We ran PBEsol+DMFT on CdPd5 (space group P4/mmm) and found that its maximum long-time d-shell magnetic moment in the paramagnetic phase is 0.166 μB, its maximum equal-time d-shell moment is 0.717 μB and its m*/m_band is 1.254.
When Bi2CuO4 (space group P4/ncc) is calculated with PBEsol+DMFT (remark: not the ground state), the maximum long-time d-shell magnetic moment in the paramagnetic phase is 0.813 μB and the maximum equal-time d-shell moment is 0.929 μB.
When Cu2CoI4 (space group I-42m) is calculated with PBEsol+DMFT, the maximum long-time d-shell magnetic moment in the paramagnetic phase is 2.879 μB and the maximum equal-time d-shell moment is 2.906 μB.
When Pd2Fe2ScZr3 (space group I4mm) is calculated with PBEsol+DMFT, the maximum long-time d-shell magnetic moment in the paramagnetic phase is 0.694 μB, the maximum equal-time d-shell moment is 1.833 μB and the m*/m_band is 1.630.